Relaxed structures from a DFT study of these cases:
- an N vacancy with added 2 H near the interface of Si3N4 on the polar faces of Al0.25Ga0.75N
- an N vacancy near the interface of Si3N4 on the polar faces of Al0.25Ga0.75N

They can include metastable forms and reference structures, such as a clean host or a free molecule. Learned potentials proposed many of the starting structures, and made any amorphous part.

A periodic cell (Al20Ga55H23N145Si50, charge +1), relaxed in r2SCAN:
293
Lattice="11.4786 0 0 -0.4415 11.4701 0 -0.3003 -0.2072 23.7841" pbc="T T T"
H 7.264 10.317 0.013
N 10.197 1.194 0.473
N 0.042 6.624 0.544
N 9.178 4.402 0.68
N 6.99 1.976 0.783
N 3.834 2.708 0.836
N 0.752 3.514 0.84
N 6.091 5.022 0.769
N 2.121 8.893 0.842
N 10.559 9.675 0.819
N 4.308 11.07 0.771
N 1.633 0.411 0.946
N 3.098 5.798 0.946
N 8.302 7.366 0.916
N 5.239 8.036 0.91
N 7.466 10.417 0.998
Ga 8.741 2.493 1.24
Ga 10.137 7.853 1.33
Al 9.246 10.963 1.309
Ga 6.536 0.273 1.422
Ga 3.358 0.886 1.434
Al 0.402 1.673 1.357
Ga 5.688 3.183 1.398
Ga 10.953 4.865 1.402
Ga 7.837 5.567 1.445
Al 4.76 6.263 1.45
Ga 1.79 7.044 1.378
Al 0.835 10.183 1.413
Ga 2.578 4.09 1.459
Ga 6.983 8.628 1.538
Ga 3.896 9.325 1.494
N 9.22 10.935 3.229
N 0.351 1.752 3.275
N 8.785 2.512 3.253
N 10.96 4.842 3.314
N 10.095 7.839 3.292
N 0.851 10.073 3.326
N 6.519 0.203 3.37
N 3.481 0.95 3.384
N 5.653 3.316 3.357
N 2.567 4.053 3.41
N 7.819 5.542 3.37
N 4.814 6.325 3.374
N 1.726 7.109 3.375
N 6.939 8.611 3.449
N 3.884 9.318 3.422
Ga 1.674 0.44 3.921
Ga 10.09 1.237 3.942
Ga 6.991 2.011 3.925
Al 3.029 5.827 3.928
Ga 10.537 9.646 3.928
Ga 3.893 2.749 3.986
Ga 0.795 3.515 3.971
Ga 9.198 4.282 3.95
Al 6.077 5.052 3.969
Ga -0.042 6.606 3.992
Ga 8.324 7.34 3.972
Al 5.204 8.076 4.008
Al 2.123 8.852 4
Ga 7.449 10.434 3.962
Ga 4.334 11.141 4.029
N 1.675 0.456 5.902
N 10.086 1.224 5.9
N 6.976 1.958 5.901
N 3.878 2.747 5.933
N 0.758 3.546 5.932
N 9.247 4.298 5.906
N 6.088 5.038 5.857
N 2.976 5.845 5.861
N -0.047 6.56 5.946
N 8.32 7.359 5.913
N 5.169 8.129 5.89
N 2.14 8.85 5.91
N 10.52 9.65 5.883
N 7.412 10.46 5.918
N 4.353 11.129 5.985
Al 6.532 0.214 6.522
Ga 8.75 2.497 6.507
Ga 5.654 3.253 6.525
Ga 2.553 4.049 6.524
Al 10.973 4.812 6.535
Ga 7.86 5.55 6.48
Ga 4.756 6.317 6.505
Al 1.695 7.095 6.509
Ga 10.101 7.873 6.531
Ga 6.957 8.648 6.482
Al 3.87 9.368 6.516
Ga 9.201 10.913 6.547
Ga 3.435 0.96 6.561
Ga 0.371 1.739 6.563
Ga 0.807 10.144 6.561
N 6.516 0.22 8.43
N 10.983 4.817 8.444
N 7.807 5.539 8.417
N 1.685 7.095 8.414
N 6.91 8.638 8.426
N 3.889 9.335 8.411
N 3.396 0.998 8.532
N 0.401 1.709 8.545
N 8.745 2.502 8.454
N 5.609 3.275 8.491
N 2.591 4.007 8.493
N 4.804 6.311 8.474
N 10.077 7.915 8.476
N 0.807 10.189 8.549
N 9.201 10.912 8.509
Ga 9.193 4.311 9.011
Al 6.088 5.023 9.021
Ga 8.278 7.361 8.96
Al 5.191 8.094 8.994
Ga 10.072 1.237 9.113
Ga 6.97 1.997 9.081
Al 3.875 2.751 9.096
Ga 0.821 3.527 9.142
Ga 2.995 5.814 9.081
Ga -0.087 6.637 9.099
Ga 2.124 8.862 9.116
Ga 7.409 10.414 9.064
Ga 4.289 11.138 9.054
Al 1.691 0.453 9.178
Ga 10.523 9.671 9.23
N 8.243 7.374 10.846
N 9.201 4.32 10.942
N 6.109 4.987 10.929
N 5.155 8.086 10.888
N 3.877 2.759 11.006
N 2.953 5.845 11.048
N 7.408 10.42 11.029
N 4.245 11.053 11.004
N 1.66 0.453 11.116
N 10.052 1.309 11.062
N 7.033 1.983 11.064
N -0.095 6.723 11.059
N 2.151 8.812 11.093
N 0.8 3.52 11.159
N 10.507 9.733 11.293
Ga 10.956 4.908 11.545
Ga 7.867 5.614 11.489
Ga 4.776 6.271 11.478
Ga 6.922 8.611 11.495
Ga 6.449 0.169 11.58
Al 8.779 2.597 11.582
Ga 5.651 3.211 11.596
Al 3.896 9.277 11.58
Ga 3.455 0.962 11.711
Al 0.331 1.721 11.666
Al 1.659 7.083 11.695
Ga 2.594 4.059 11.783
Ga 9.876 7.937 11.813
Ga 9.102 11.044 11.758
Ga 0.908 10.109 11.877
H 0.205 1.536 13.245
H 3.747 1.124 13.294
N 6.091 -0.009 13.417
N 8.937 3.005 13.392
H 6.253 5.801 13.443
N 8.033 5.817 13.45
N 6.878 8.323 13.391
N 10.778 5.315 13.482
N 5.216 6.031 13.46
N 1.64 7.03 13.595
N 4.063 8.684 13.559
N 5.582 3.122 13.714
N 2.972 4.3 13.667
N 9.026 0.026 13.788
Si 8.383 7.544 13.787
N 1.568 9.782 13.828
H 6.564 3.344 13.92
H -0.07 4.593 13.904
Si 9.127 4.634 13.947
H 10.844 8.027 13.909
H 4.311 9.626 13.919
Si 5.469 7.693 14.073
Si 0.072 6.795 14.245
H 0.433 2.69 14.258
Si 4.555 4.549 14.252
Si 2.443 8.345 14.345
H 9.332 11.011 14.337
Si 5.588 1.318 14.438
Si 6.968 11.202 14.472
Si 8.838 1.753 14.555
N 0.542 3.435 14.964
N 7.257 1.399 15.121
Si 2.175 3.899 15.131
Si 0.916 10.6 15.111
N 1.537 0.81 15.36
N 10.689 10.643 15.523
N 9.205 4.362 15.609
N 8.581 7.933 15.559
N 10.104 1.85 15.75
N 3.388 2.737 15.699
N 4.665 0.451 15.77
N 5.735 7.66 15.759
N 6.618 10.181 15.768
N -0.295 6.731 15.933
Si 10.614 3.471 16.018
N 4.747 4.819 15.953
N 2.859 8.045 16.028
Si -0.097 0.808 16.125
Si 3.031 1.173 16.141
H 9.071 5.139 16.245
Si 7.119 8.601 16.248
N 1.982 5.233 16.272
Si 9.855 7.578 16.704
Si 4.424 7.931 16.784
N 1.316 10.027 16.751
Si 5.299 10.86 16.782
H 6.446 2.057 16.922
Si 4.556 3.325 16.857
Si 3.48 5.386 17.07
Si 0.54 5.694 17.074
Si -0.341 10.201 17.15
N 4.284 9.575 17.404
N 11.089 4.171 17.479
Si 2.538 9.164 17.464
N 5.718 2.348 17.58
H 6.828 6.03 17.668
N -0.135 0.319 17.847
N 2.6 1.36 17.783
N 10.335 8.901 17.771
N 9.408 6.436 17.9
N 6.884 0.115 18.023
N 4.106 6.686 17.96
N 7.145 8.754 17.971
N 3.517 3.994 18.061
H 2.053 0.618 18.195
H 8.741 2.116 18.524
N 0.633 6.717 18.476
Si 7.944 5.981 18.625
Si 7.407 10.35 18.719
Si 2.684 2.728 18.805
Si 10.066 3.859 18.922
Si 5.943 1.266 19.015
N 9.643 2.184 18.989
N 8.367 4.42 19.182
Si 10.571 6.495 19.214
N 2.129 8.835 19.189
Si 10.379 0.672 19.28
N 9.008 10.653 19.346
Si 10.135 9.277 19.48
Si 6.529 8.117 19.552
Si 4.301 6.269 19.693
N 5 -0.066 19.804
N 1.308 3.023 19.825
Si 1.625 7.26 19.823
N 10.93 4.962 19.932
N 3.827 2.295 19.982
N 5.443 4.893 20.021
N 2.592 5.856 20.142
N 7.519 6.849 20.078
N 4.922 7.92 20.116
N 6.662 9.744 20.149
N 6.42 2.472 20.229
N 9.915 7.755 20.156
Si 7.124 4.046 20.293
N 2.158 0.313 20.357
N -0.008 9.877 20.434
Si 1.737 10.058 20.43
Si 1.131 4.646 20.478
Si 4.912 3.359 20.618
Si 4.803 9.73 20.649
Si 3.792 0.733 20.651
Si 1.14 1.586 20.913
N 11.003 0.923 20.997
H -0.375 10.684 20.956
Si 8.71 7.36 21.315
N 0.72 7.366 21.432
H 0.176 8.229 21.384
N 3.158 9.873 21.519
Si 7.279 10.083 21.759
N 8.382 0.272 21.999
N 7.358 4.321 22.032
N 0.78 4.822 22.187
N 9.558 6.023 22.213
N 8.221 8.735 22.161
N 5.55 10.143 22.247
H 7.573 0.817 22.323
N 4.085 0.934 22.329
N 4.521 3.639 22.27
Si 9.815 1.248 22.375
N 1.677 2.289 22.396
N 10.116 3.028 22.375
H 5.478 6.136 22.393
Si -0.154 6.237 22.511
Si 8.966 4.398 22.69
Si 5.773 4.747 22.8
Si 4.066 10.819 22.807
Si 3.432 2.405 22.9
Si 0.377 3.341 22.901
H 1.893 8.663 23.604
H 10.209 9.444 23.579
H 7.946 7.313 23.688
H 4.966 7.885 23.673

A periodic cell (Al20Ga55H23N145Si50, net moment 1 μB), relaxed in r2SCAN:
293
Lattice="11.4786 0 0 -0.4415 11.4701 0 -0.3003 -0.2072 23.7841" pbc="T T T"
H 7.281 10.318 0.013
N 10.202 1.199 0.474
N 0.045 6.629 0.544
N 9.178 4.407 0.681
N 6.996 1.979 0.777
N 3.838 2.713 0.837
N 0.755 3.52 0.842
N 6.096 5.025 0.77
N 2.132 8.896 0.835
N 10.568 9.678 0.816
N 4.312 11.076 0.773
N 1.643 0.414 0.94
N 3.108 5.802 0.94
N 8.308 7.369 0.917
N 5.248 8.04 0.906
N 7.474 10.421 0.999
Ga 8.745 2.496 1.243
Ga 10.144 7.856 1.332
Al 9.255 10.966 1.31
Ga 6.543 0.277 1.421
Ga 3.367 0.89 1.435
Al 0.412 1.676 1.353
Ga 5.695 3.185 1.398
Ga 10.956 4.869 1.401
Ga 7.84 5.57 1.447
Al 4.769 6.267 1.45
Ga 1.799 7.046 1.371
Al 0.846 10.185 1.408
Ga 2.586 4.096 1.459
Ga 6.991 8.632 1.537
Ga 3.908 9.329 1.493
N 8.796 2.512 3.25
N 9.234 10.934 3.226
N 0.366 1.752 3.267
N 10.971 4.841 3.311
N 10.107 7.838 3.291
N 0.868 10.072 3.318
N 6.534 0.204 3.367
N 3.5 0.95 3.38
N 5.67 3.317 3.356
N 2.584 4.054 3.405
N 7.83 5.543 3.368
N 4.83 6.327 3.372
N 1.744 7.109 3.366
N 6.952 8.612 3.445
N 3.904 9.318 3.418
Ga 1.693 0.442 3.916
Ga 10.105 1.239 3.938
Ga 7.004 2.009 3.935
Al 3.048 5.828 3.927
Ga 10.554 9.646 3.926
Ga 3.911 2.749 3.987
Ga 0.812 3.514 3.966
Ga 9.209 4.282 3.951
Al 6.092 5.052 3.973
Ga -0.023 6.604 3.985
Ga 8.333 7.34 3.973
Al 5.222 8.077 4.014
Al 2.145 8.852 3.993
Ga 7.462 10.433 3.965
Ga 4.353 11.141 4.036
N 1.704 0.457 5.884
N 10.107 1.224 5.887
N 6.997 1.952 5.905
N 3.905 2.744 5.928
N 0.783 3.54 5.92
N 9.261 4.294 5.901
N 6.11 5.036 5.858
N 3.005 5.844 5.853
N -0.018 6.549 5.933
N 8.331 7.353 5.908
N 5.198 8.13 5.895
N 2.173 8.846 5.894
N 10.543 9.643 5.877
N 7.431 10.455 5.914
N 4.381 11.126 5.988
Al 6.561 0.208 6.543
Ga 8.772 2.491 6.517
Ga 5.678 3.251 6.538
Ga 2.58 4.047 6.519
Al 10.991 4.798 6.521
Ga 7.877 5.546 6.492
Ga 4.782 6.319 6.518
Al 1.727 7.094 6.499
Ga 10.117 7.855 6.508
Ga 6.981 8.651 6.506
Al 3.898 9.365 6.529
Ga 0.844 10.142 6.54
Ga 9.219 10.915 6.538
Ga 3.462 0.958 6.566
Ga 0.394 1.731 6.557
N 6.561 0.209 8.45
N 11.001 4.789 8.421
N 7.829 5.534 8.43
N 1.725 7.098 8.396
N 10.099 7.867 8.441
N 3.922 9.332 8.418
N 3.435 0.995 8.529
N 0.433 1.696 8.522
N 8.772 2.493 8.457
N 5.641 3.276 8.497
N 2.628 4.006 8.475
N 4.837 6.318 8.477
N 6.95 8.641 8.454
N 0.859 10.19 8.503
N 9.234 10.912 8.481
Ga 9.211 4.297 9.031
Al 6.108 5.026 9.05
Ga -0.036 6.595 9.036
Ga 8.299 7.349 8.973
Al 5.223 8.098 9.029
Ga 10.107 1.228 9.129
Ga 6.998 1.993 9.107
Al 3.906 2.751 9.103
Ga 0.858 3.512 9.118
Ga 3.03 5.812 9.087
Ga 2.153 8.868 9.137
Ga 10.569 9.65 9.123
Ga 7.471 10.421 9.131
Ga 4.33 11.134 9.076
Al 1.726 0.447 9.172
N 6.126 5.001 10.949
N 8.285 7.361 10.894
N 5.2 8.102 10.914
N 3.907 2.763 11.004
N 9.209 4.312 10.962
N 2.974 5.844 11.032
N -0.028 6.64 11
N 4.299 11.058 11.019
N 1.701 0.459 11.098
N 10.101 1.326 11.059
N 7.057 1.989 11.079
N 0.844 3.512 11.096
N 2.167 8.83 11.106
N 10.575 9.616 11.068
N 7.529 10.437 11.1
Ga 10.991 4.843 11.522
Ga 10.025 7.873 11.49
Ga 6.968 8.645 11.542
Ga 6.524 0.164 11.621
Al 8.805 2.572 11.607
Ga 5.673 3.224 11.632
Ga 7.86 5.601 11.551
Ga 4.789 6.286 11.556
Al 3.917 9.287 11.609
Ga 3.492 0.963 11.701
Al 0.378 1.726 11.67
Al 1.699 7.088 11.678
Ga 2.61 4.059 11.779
Ga 0.841 10.15 11.915
Ga 9.366 11.032 11.882
H 10.758 11.12 12.901
H 0.353 1.823 13.24
H 3.786 1.163 13.307
N 6.059 0.031 13.439
N 8.914 3.001 13.42
N 6.864 8.326 13.428
N 10.852 5.209 13.465
N 8.187 5.868 13.456
N 4.999 6.114 13.462
N 1.582 7.071 13.578
N 4.056 8.728 13.577
N 5.547 3.169 13.703
N 2.937 4.263 13.665
H 10.548 7.763 13.65
N 8.933 0.091 13.912
H 6.52 3.384 13.947
H 0.004 4.495 13.889
Si 8.288 7.521 13.907
H 4.3 9.664 13.948
N 1.536 9.775 13.851
Si 9.186 4.614 13.953
Si 5.432 7.63 14.059
Si 4.539 4.655 14.207
Si 0.035 6.731 14.194
H 0.434 2.686 14.296
Si 2.434 8.362 14.345
Si 5.499 1.362 14.43
H 9.246 11.057 14.414
Si 6.897 11.265 14.536
Si 8.766 1.777 14.619
N 0.543 3.406 15.042
Si 2.173 3.886 15.135
Si 0.857 10.601 15.11
N 7.157 1.466 15.177
N 1.486 0.807 15.376
N 9.22 4.379 15.619
N 8.541 7.957 15.609
N 10.642 10.639 15.573
N 3.367 2.718 15.712
N 4.607 0.437 15.786
N 10.054 1.864 15.808
N 5.711 7.661 15.767
N 6.556 10.202 15.797
N 4.707 4.822 15.942
N -0.328 6.776 15.895
N 2.832 8.05 16.035
Si -0.143 0.812 16.142
Si 10.609 3.471 16.054
Si 2.985 1.162 16.158
H 9.082 5.167 16.238
N 1.961 5.249 16.264
Si 7.059 8.627 16.265
Si 9.837 7.606 16.722
Si 4.534 3.33 16.844
Si 4.397 7.932 16.781
N 1.294 10.04 16.764
Si 5.243 10.869 16.796
H 6.398 2.047 16.908
Si 3.462 5.392 17.06
Si 0.522 5.723 17.054
Si -0.352 10.217 17.183
N 4.255 9.571 17.428
N 11.072 4.207 17.5
Si 2.514 9.169 17.463
N 5.688 2.352 17.586
H 6.813 6.043 17.675
N 2.561 1.362 17.802
N 10.322 8.913 17.799
N -0.15 0.333 17.88
N 9.395 6.455 17.908
N 6.859 0.123 18.037
N 4.08 6.691 17.964
N 7.12 8.766 17.987
N 3.495 4.002 18.059
H 1.988 0.639 18.209
H 8.746 2.139 18.514
N 0.615 6.739 18.465
Si 7.931 5.997 18.63
Si 7.383 10.363 18.728
Si 2.662 2.74 18.803
Si 10.059 3.881 18.936
Si 5.927 1.28 19.012
N 9.63 2.205 19.012
N 8.356 4.438 19.191
Si 10.561 6.514 19.216
N 2.107 8.846 19.2
Si 10.36 0.686 19.296
N 8.985 10.666 19.367
Si 10.115 9.292 19.502
Si 6.509 8.127 19.559
Si 4.281 6.278 19.687
N 4.981 -0.054 19.812
N 1.286 3.034 19.832
Si 1.608 7.27 19.818
N 10.919 4.987 19.947
N 3.798 2.312 19.996
N 5.428 4.906 20.026
N 2.571 5.863 20.144
N 7.504 6.862 20.086
N 4.904 7.926 20.124
N 6.401 2.485 20.23
N 9.901 7.765 20.169
N 6.643 9.753 20.16
Si 7.109 4.057 20.294
N 2.142 0.319 20.374
Si 1.721 10.064 20.442
Si 1.12 4.659 20.481
N -0.026 9.886 20.459
Si 4.895 3.372 20.616
Si 3.775 0.747 20.654
Si 4.787 9.74 20.653
Si 1.128 1.598 20.918
N 10.99 0.933 21.01
H -0.387 10.7 20.974
Si 8.695 7.369 21.321
N 0.708 7.374 21.434
H 0.167 8.238 21.39
N 3.144 9.877 21.531
Si 7.265 10.094 21.764
N 8.37 0.282 22.013
N 7.352 4.327 22.034
N 0.773 4.832 22.192
N 9.546 6.033 22.223
N 8.208 8.745 22.168
N 4.077 0.942 22.334
N 4.514 3.649 22.274
N 5.538 10.15 22.254
H 7.566 0.823 22.354
Si 9.809 1.257 22.381
N 1.672 2.299 22.401
N 10.111 3.037 22.381
H 5.476 6.143 22.398
Si -0.163 6.245 22.511
Si 8.96 4.406 22.692
Si 5.769 4.752 22.801
Si 4.057 10.828 22.809
Si 3.428 2.414 22.901
Si 0.373 3.351 22.904
H 1.908 8.668 23.598
H 10.216 9.447 23.575
H 7.951 7.314 23.69
H 4.976 7.889 23.669

A periodic cell (Al20Ga55H23N145Si50, charge +2, net moment 1 μB), relaxed in r2SCAN:
293
Lattice="11.4786 0 0 -0.4415 11.4701 0 -0.3003 -0.2072 23.7841" pbc="T T T"
H 7.274 10.321 0.02
N 10.197 1.205 0.475
N 0.042 6.637 0.544
N 9.177 4.414 0.682
N 6.992 1.986 0.787
N 3.836 2.72 0.837
N 0.751 3.527 0.842
N 6.093 5.033 0.77
N 2.125 8.904 0.845
N 10.562 9.686 0.825
N 4.308 11.083 0.776
N 8.305 7.377 0.922
N 5.244 8.048 0.916
N 1.637 0.422 0.951
N 3.101 5.81 0.955
N 7.469 10.427 1.006
Ga 8.743 2.504 1.24
Ga 10.14 7.864 1.333
Al 9.249 10.973 1.312
Ga 6.539 0.283 1.423
Ga 3.361 0.898 1.436
Al 0.405 1.684 1.356
Ga 5.69 3.194 1.397
Ga 10.953 4.877 1.402
Ga 7.838 5.578 1.447
Ga 1.791 7.055 1.376
Al 0.839 10.193 1.414
Ga 2.58 4.1 1.458
Al 4.764 6.275 1.451
Ga 6.987 8.637 1.545
Ga 3.901 9.336 1.496
N 9.226 10.943 3.237
N 0.356 1.76 3.276
N 8.79 2.521 3.256
N 10.964 4.852 3.317
N 10.1 7.849 3.299
N 0.857 10.082 3.33
N 6.526 0.211 3.375
N 3.489 0.959 3.386
N 5.66 3.326 3.359
N 2.574 4.06 3.41
N 7.825 5.553 3.375
N 4.822 6.335 3.378
N 1.732 7.119 3.378
N 3.893 9.327 3.426
N 6.947 8.619 3.459
Ga 1.682 0.451 3.914
Ga 10.096 1.247 3.939
Ga 6.997 2.019 3.924
Ga 9.203 4.291 3.948
Al 3.038 5.834 3.918
Ga 10.544 9.656 3.928
Ga 3.901 2.758 3.983
Ga 0.802 3.523 3.964
Al 6.085 5.061 3.969
Ga -0.035 6.615 3.99
Ga 8.331 7.349 3.975
Al 5.212 8.085 4.011
Al 2.132 8.862 3.996
Ga 7.454 10.441 3.965
Ga 4.342 11.15 4.029
N 1.689 0.465 5.9
N 10.095 1.232 5.902
N 6.986 1.964 5.905
N 3.891 2.754 5.934
N 0.769 3.549 5.929
N 9.253 4.305 5.909
N 6.102 5.046 5.86
N 2.989 5.85 5.855
N 8.331 7.367 5.926
N 5.184 8.136 5.901
N 2.155 8.859 5.908
N 10.532 9.658 5.892
N 7.42 10.463 5.93
N -0.037 6.566 5.953
N 4.365 11.137 5.99
Al 6.542 0.222 6.523
Ga 8.759 2.503 6.504
Ga 5.665 3.26 6.522
Ga 2.566 4.054 6.511
Al 10.982 4.81 6.521
Ga 7.869 5.556 6.48
Ga 4.767 6.321 6.499
Al 1.714 7.101 6.491
Ga 10.113 7.88 6.524
Ga 6.968 8.654 6.49
Al 3.883 9.377 6.515
Ga 0.826 10.154 6.546
Ga 9.208 10.924 6.537
Ga 3.448 0.969 6.557
Ga 0.382 1.743 6.555
N 6.531 0.225 8.44
N 10.994 4.807 8.434
N 7.821 5.552 8.43
N 1.712 7.103 8.399
N 3.905 9.342 8.415
N 3.416 1.003 8.537
N 0.414 1.704 8.543
N 8.757 2.507 8.458
N 5.626 3.285 8.493
N 2.607 4.007 8.483
N 4.817 6.314 8.469
N 10.099 7.919 8.493
N 6.93 8.636 8.458
N 0.833 10.2 8.546
N 9.21 10.923 8.509
Ga 9.201 4.313 9.009
Al 6.097 5.032 9.026
Ga -0.046 6.614 9.035
Ga 8.3 7.358 8.955
Al 5.193 8.089 8.991
Ga 10.086 1.248 9.111
Ga 6.979 2.007 9.083
Al 3.894 2.76 9.091
Ga 0.843 3.519 9.122
Ga 3.013 5.811 9.07
Ga 2.143 8.867 9.108
Ga 7.423 10.428 9.064
Ga 4.306 11.143 9.056
Al 1.715 0.463 9.176
Ga 10.55 9.704 9.179
N 9.204 4.327 10.945
N 6.124 5.005 10.934
N 8.305 7.376 10.897
N 5.17 8.079 10.891
N 3.899 2.767 11.004
N 2.953 5.837 11.026
N -0.049 6.683 11.009
N 4.267 11.055 11.019
N 1.692 0.46 11.13
N 10.065 1.306 11.066
N 7.044 1.989 11.066
N 0.815 3.503 11.134
N 2.168 8.815 11.09
N 7.426 10.414 11.053
N 10.536 9.752 11.298
Ga 6.934 8.6 11.406
Ga 10.975 4.867 11.515
Ga 7.859 5.601 11.521
Ga 4.766 6.261 11.528
Ga 10.03 7.922 11.531
Ga 6.468 0.184 11.595
Al 8.786 2.597 11.579
Ga 5.669 3.232 11.619
Al 3.912 9.278 11.591
Ga 3.492 0.981 11.688
Al 0.346 1.72 11.667
Al 1.69 7.08 11.673
Ga 2.597 4.057 11.779
Ga 9.111 11.059 11.782
Ga 0.948 10.123 11.89
H 0.207 1.53 13.244
H 3.903 1.179 13.322
N 6.12 0.002 13.431
N 8.933 3.029 13.382
N 8.171 5.888 13.441
N 5.019 6.075 13.435
N 6.837 8.287 13.39
N 10.844 5.224 13.457
N 1.564 7.089 13.569
N 4.051 8.709 13.567
N 5.566 3.157 13.691
N 2.945 4.259 13.653
H 10.51 7.748 13.659
H 6.799 9.244 13.739
N 9.011 0.072 13.82
N 1.542 9.802 13.828
H 6.536 3.372 13.94
H -0.011 4.496 13.878
Si 9.185 4.634 13.941
Si 8.365 7.507 13.916
H 4.299 9.636 13.957
Si 5.354 7.56 14.088
Si 4.547 4.619 14.205
Si 0.033 6.725 14.2
H 0.44 2.649 14.298
Si 2.417 8.368 14.345
Si 5.475 1.34 14.384
H 9.318 11.071 14.381
Si 6.96 11.334 14.543
Si 8.814 1.819 14.58
N 0.546 3.404 14.993
N 7.216 1.487 15.138
Si 2.179 3.885 15.125
Si 0.892 10.615 15.117
N 1.516 0.819 15.366
N 10.665 10.654 15.529
N 9.221 4.377 15.599
N 8.542 7.964 15.597
N 3.386 2.725 15.695
N 6.603 10.197 15.746
N 4.631 0.435 15.76
N 10.081 1.867 15.771
N 5.714 7.676 15.755
N 4.717 4.83 15.928
N -0.328 6.779 15.888
Si 10.62 3.477 16.037
N 2.833 8.056 16.019
Si -0.117 0.822 16.134
Si 3.01 1.173 16.155
H 9.063 5.142 16.244
N 1.96 5.25 16.243
Si 7.071 8.626 16.29
Si 9.845 7.606 16.728
N 1.295 10.034 16.749
Si 4.548 3.339 16.84
Si 4.394 7.936 16.785
Si 5.262 10.872 16.781
H 6.424 2.063 16.909
Si 3.461 5.393 17.05
Si 0.528 5.725 17.054
Si -0.357 10.22 17.16
N 4.263 9.578 17.4
N 11.082 4.208 17.48
Si 2.515 9.175 17.47
N 5.697 2.352 17.57
H 6.818 6.047 17.669
N 2.579 1.365 17.791
N 10.313 8.924 17.778
N -0.149 0.335 17.853
N 9.396 6.452 17.897
N 6.858 0.118 18.012
N 3.498 4.004 18.042
N 4.079 6.694 17.951
N 7.12 8.771 17.987
H 2.031 0.63 18.212
H 8.727 2.147 18.547
N 0.617 6.75 18.451
Si 7.932 5.997 18.631
Si 7.386 10.371 18.732
Si 2.675 2.741 18.802
Si 10.063 3.883 18.927
Si 5.919 1.282 19.009
N 9.642 2.208 18.985
N 8.363 4.439 19.183
Si 10.566 6.515 19.214
N 2.113 8.852 19.19
Si 10.367 0.692 19.288
N 8.99 10.674 19.349
Si 10.117 9.298 19.495
Si 6.511 8.129 19.572
Si 4.286 6.276 19.687
N 4.986 -0.058 19.801
N 1.302 3.037 19.826
Si 1.611 7.275 19.816
N 10.931 4.987 19.93
N 3.826 2.305 19.971
N 5.432 4.905 20.013
N 2.574 5.866 20.13
N 7.509 6.864 20.082
N 4.903 7.929 20.114
N 6.415 2.484 20.221
N 9.901 7.77 20.154
N 6.648 9.758 20.159
Si 7.118 4.056 20.294
N 2.147 0.327 20.361
N -0.022 9.895 20.439
Si 1.724 10.073 20.438
Si 1.129 4.66 20.48
Si 4.906 3.372 20.615
Si 3.782 0.745 20.652
Si 4.787 9.744 20.655
Si 1.132 1.601 20.916
N 10.993 0.938 20.998
H -0.385 10.706 20.959
Si 8.702 7.373 21.321
N 0.708 7.378 21.42
H 0.166 8.242 21.378
N 3.145 9.885 21.524
Si 7.267 10.099 21.768
N 8.372 0.287 22.005
N 7.353 4.332 22.03
N 0.776 4.836 22.188
N 9.552 6.036 22.214
N 8.213 8.75 22.162
H 7.565 0.833 22.331
N 4.079 0.948 22.328
N 4.515 3.651 22.267
N 5.538 10.153 22.252
Si 9.808 1.262 22.38
N 1.673 2.303 22.398
N 10.112 3.041 22.376
H 5.473 6.147 22.393
Si -0.16 6.249 22.511
Si 8.962 4.41 22.691
Si 5.769 4.758 22.801
Si 4.058 10.834 22.812
Si 3.429 2.418 22.901
Si 0.373 3.355 22.903
H 1.899 8.677 23.608
H 10.213 9.456 23.584
H 7.947 7.324 23.695
H 4.974 7.898 23.678
